The ligand transfer F* + SnCl2 → Cl* + SnFCl, which hands Cl to a top Li atom (originally bonded to 5 F) on LiF(100) surface (1.18 nm² cell) was studied in r2SCAN+rVV10 (remark: the product has a lower form), where its bond length of the newly formed Cl–Li bond in the product state equals 2.31 angstrom.